DFT results

Calculations on GdAuTe2 (space group P-42_1m, #113) with r2SCAN+rVV10 shifted to the HSE06 gap yield a refractive index n (λ → ∞) of 3.47, a high-frequency dielectric constant ε∞ of 12.1, a 589 nm refractive index of 4.42, a double refraction at long wavelengths of 0.186, a Δn at 589 nm of 0.372 and a photon energy hν at the 1 per micron onset of direct absorption of 0.92 eV.